According to HSE06 on r2SCAN+rVV10 geometries, a 4-layer stack of WSe2 in AbA BcB CaC AcA stacking (sites lettered from the bottom, anions in capitals) (remark: not checked against measurements) has a theoretical bandgap energy of 1.67 eV.
According to HSE06 on r2SCAN+rVV10 geometries, TiO$_2$:Nd (α-PbO$_2$ structure, 2 Nd_Ti and 1 V_O in the 12-f.u. cell) (lowest-energy config. found, stress σ = 0, s.g. P1) (remark: not checked against measurements; the α-PbO2-type cell is partly reconstructed; the α-PbO2-type cell's phonons weren't tested; 4f levels left out) has a theoretical bandgap energy of 4.08 eV.
At the HSE06 on r2SCAN+rVV10 geometries level, Mg-doped orthorhombic Pbcn HfO$_2$ with 3.12% of cation sites doped and charge-compensating O vacancies on 1.56% of O sites (stress-free, Hf$_{31}$MgO$_{63}$ SQS supercell, one configuration) (remark: not checked against measurements) shows a theoretical bandgap energy (counting any defect levels) of 5.53 eV.
According to r2SCAN meta-GGA, HfO$_2$ with the monoclinic P21/c crystal structure (epitaxially strained to the (101) plane of the polar phase at 0% biaxial strain, in its own lowest-energy orientation) (remark: not checked against measurements; the monoclinic phase is strongly distorted) has a theoretical bandgap energy of 5.22 eV.
According to HSE06 on r2SCAN+rVV10 geometries, La–Ce co-doped polar o-phase HfO$_2$ (Pca2_1) with La on 12.5% and Ce on 6.25% of cation sites, compensated by vacancies on 3.12% of O sites (no applied stress, Hf$_{26}$La$_4$Ce$_2$O$_{62}$ quasirandom supercell (one configuration), homogeneous reversal via polar-spacer layer interchange) (remark: the polar phase is strongly distorted) has a theoretical bandgap energy (at the transition state) of 3.57 eV.
According to DFT-LDA, Lu/Ta-codoped HfO$_2$ in the antipolar Pbca phase, 12.5 cation% Lu and 12.5 cation% Ta (stress-free, Hf$_{24}$Lu$_4$Ta$_4$O$_{64}$ SQS supercell, one configuration) (remark: not checked against measurements) has a theoretical bandgap energy (counting any defect levels) of 3.41 eV.
According to HSE06 on r2SCAN+rVV10 geometries, polar orthorhombic (Pca21) Hf0.5Zr0.5O2 with Al on 6.25% of the cation sites, Ce on 3.12% of the cation sites and compensating vacancies on 1.56% of the O sites (stress-free, one quasi-random Zr15Hf14Al2CeO63 cell, uniform polarization reversal with oxygen crossing the cation planes, through Pbcm) has a theoretical bandgap energy (at the transition state) of 3.49 eV.
According to DFT (PBEsol), wurtzite ZnO with 41.7% Cd on the cation sublattice (stress-free, Zn$_{28}$Cd$_{20}$O$_{48}$ SQS supercell, one configuration) (remark: the same calculation in HSE06 missed its lab check) has a theoretical bandgap energy (counting any defect levels) of 0.11 eV.